Computed values

Formula	Symmetry	System	Method	Remark	Result
Ba2SH2	P-3m1	at 3 GPa	r2SCAN+D3(BJ)	-	frequency of the lowest Γ-point optical mode (negative values denote imaginary frequencies) 78.72 cm^-1; orientationally averaged electronic relative permittivity ε_r,∞ 4.059; direction-averaged n(0) 2.015; birefringence n_∥ − n_⊥ relative to the optic axis 0.009
CuPtF6	R-3	-	r2SCAN	-	electronic density of states near the Fermi level (within about 0.2 eV) 0.647 states/eV per atom; spin polarization around the Fermi energy -100 %; largest local magnetic moment (spin contribution) 0.793 μ_B
AuAg	Fd-3m	-	PET-OMAD-S (machine-learned potential)	-	volume per atom 16.7 Å³/atom
tetragonal Al3CuAs2S2	P-4m2, #115	-	r2SCAN	-	density 3.623 g/cc; ⟨d_NN⟩ 2.359 Å; lattice parameter along the a axis 3.888 Å; lattice parameter c 10.87 Å; ⟨d⟩ from the S site to its 4 NNs 2.321 Å
trigonal strontium aluminum tin hydride SrAlSnH	P3m1, #156	-	LDA	-	hole effective mass m_h* harmonically averaged over directions 0.202 mₑ
orthorhombic TaRb3S2Se2	Fmm2, #42	-	PBEsol	-	hole effective mass m_h* harmonically averaged over directions 1.289 mₑ; Voigt–Reuss–Hill shear modulus 6.53 GPa; aggregate Young's modulus Y (VRH) 17.29 GPa; ν (Hill average) 0.323; longitudinal acoustic velocity (polycrystalline average) 2.475 km/s
PbCdSe2	R-3m	+2% uniaxial strain along [0001]	PET-MAD-S 1.6 (machine-learned potential)	-	ΔE vs. the undeformed cell 1.848 meV/atom; σ_uniaxial (tensile > 0) 1.147 GPa
Ca4Cd2SbAsBi2	Cm	-	PBEsol	-	volume per atom 28.2 Å³/atom
monoclinic Ga3InP2Sb2	C2, #5	-	MACE-MPA-0 (machine-learned potential)	without LO-TO splitting	ω_max(Γ) 331 cm^-1
tetragonal strontium tin selenide SrSnSe2	P4/mmm, #123	-	PBE0	doubtful: it includes the strain energy of another functional's geometry	energy relative to the composition-weighted average of SnSe and SrSe in their Fm-3m forms 92.59 meV/atom
BaMgAg2Ga	Imm2	-	PBEsol	-	volume per atom 23.8 Å³/atom
trigonal Zn2HgSSe2	P3m1, #156	-	r2SCAN	without LO-TO splitting	ω_max(Γ) 307 cm^-1
cubic Hf2CuGa intermetallic	Fm-3m, #225	-	PET-MAD-S 1.6 (machine-learned potential)	-	frequency of the lowest Γ-point optical mode (negative values denote imaginary frequencies) 112.6 cm^-1
SrIrCoSi2	I-4m2	-	HSE06	-	calculated bandgap 0.00 eV
Ga4AlAs3N2	C2	-	AK13	-	hole effective mass m_h* harmonically averaged over directions 0.998 mₑ
tetragonal gallium telluride Ga2Te5	I4/m, #87	[001] axis strained uniaxially by +1.2%	r2SCAN	-	ΔE vs. the undeformed cell 0.864 meV/atom; σ_uniaxial (tensile > 0) 0.706 GPa